Calculations on α-LiAlH4 (P21/c) with r²SCAN yield an average Li Bader charge of 0.89 e, an average Al Bader charge of 2.31 e and an average H Bader charge of -0.80 e.

Calculations on Cs$_2$ZrGe$_2$O$_7$ (C2/c) with r²SCAN yield an average Cs Bader charge of 0.86 e, an average Zr Bader charge of 2.76 e, an average Ge Bader charge of 2.47 e and an average O Bader charge of -1.35 e.

With r2SCAN+U, we obtain for Ba$_8$Y$_4$CuW$_3$O$_{24}$ (I4/mmm) an average Ba Bader charge of 1.58 e, an average Y Bader charge of 2.19 e, an average Cu Bader charge of 1.20 e, an average W Bader charge of 3.22 e and an average O Bader charge of -1.34 e.

With r2SCAN+rVV10, we obtain for Rb$_3$K$_2$TlCl$_6$ (C2/m) an average Rb Bader charge of 0.85 e, an average K Bader charge of 0.85 e, an average Tl Bader charge of 0.72 e and an average Cl Bader charge of -0.83 e.

With r²SCAN, we obtain for TlBaScF$_6$ (P312) an average Tl Bader charge of 0.86 e, an average Ba Bader charge of 1.76 e, an average Sc Bader charge of 2.24 e and an average F Bader charge of -0.81 e.

Calculations on Zr4RuCu (Cmmm) with r²SCAN yield an average Zr Bader charge of 0.83 e, an average Ru Bader charge of -1.94 e and an average Cu Bader charge of -1.04 e.

With r²SCAN, we obtain for BaPdGe$_3$ (I4mm) an average Ba Bader charge of 1.26 e, an average Pd Bader charge of -0.68 e and an average Ge Bader charge of -0.19 e.

With r²SCAN, we obtain for V4Ga2CN (P-3m1) an average V Bader charge of 1.20 e, an average Ga Bader charge of -0.65 e, an average C Bader charge of -1.79 e and an average N Bader charge of -1.74 e.